Calculated properties

layer-ordered wurtzite AlN with La on 25% of cation sites, all in every second (0001) cation layer, Al36La12N48 periodic cell, no epitaxial constraint, relaxed lattice; PBEsol (remark: the same calculation in r2SCAN+rVV10 missed its lab check); thickness-mode electromechanical coupling coefficient kt²: 2.5 %
wurtzite AlN with B on 25% of the cation sites, with the dopants filling whole columns along c, stress-free, Al36B12N48 cell; PBEsol (remark: the same calculation in r2SCAN+rVV10 missed its lab check); thickness-mode electromechanical coupling coefficient kt²: 5.9 %
wurtzite AlN with In on 33.3% of the cation sites, (0001) film at +1% biaxial strain, one quasi-random Al32In16N48 cell; PBEsol (remark: the same calculation in r2SCAN+rVV10 missed its lab check); thickness-mode electromechanical coupling coefficient kt²: 6.9 %
Y-doped wurtzite GaN with Y on 33.3% of cation sites, (0001) epitaxial film, -1% biaxial strain, alloy modeled by one Ga32Y16N48 SQS; r²SCAN (remark: not checked against measurements); thickness-mode electromechanical coupling coefficient kt²: 7.8 %